Ge1 Ni6 Se8 Sn1 (Imm2) was studied in DFT (PBEsol), where its ΔH_f equals -0.2 eV per atom. A (11-20) slab of Ag1 La1 Se1 Te1 (R-3m) (t_film = 9.5 Å) was studied in r2SCAN meta-GGA, where its ionization potential equals 4.8 eV. Within HSE06 hybrid DFT, a (010) slab of Bi2 F8 Zn1 (C2/m) (t_film = 11.0 Å) (remark: doubtful: the cell may not be fully relaxed) is found to have an electron affinity χ of 2.8 eV. As substituting for Po in Hg2PoTe (P4/mmm) (1 in 8) was studied in r2SCAN meta-GGA, where its lattice parameter a equals 4.340 Å, its c lattice constant equals 6.141 Å, its mean distance between the dopant and its 6 nearest neighbours equals 2.876 Å and its volume change per atom equals -1.694 %. Within HISS, a (110) slab of Au1 Nb2 V1 (P4/mmm) (t_film = 9.1 Å) (remark: doubtful: it includes the strain energy of another functional's geometry) is found to have a surface energy σ of 2.1 J/m^2. Within PBEsol+SOC, a (001) slab of Co2 Ni1 (I4_1/amd) (t_film = 10.3 Å) is found to have a N(E) within ~0.2 eV of E_F of 1.208 states/eV per atom, a maximum local spin moment of 1.891 μ_B and a largest absolute orbital contribution to an atom's magnetic moment of 0.101 μ_B. Within HSE06 hybrid DFT, neutral O in an interstitial position (O_i) in Hf1 Mo2 N3 (P6_322) (relative to the pure elements, supercell of 36 atoms) (remark: doubtful: it includes the strain energy of another functional's geometry) is found to have a formation enthalpy of 2.1 eV. Neutral Ne in an interstitial position (Ne_i) in As2 Bi1 La4 (P2_1/m) (28 atoms per supercell) was studied in BEEF-vdW, where its N(E) within ~0.4 eV of E_F equals 0.823 states/eV per atom.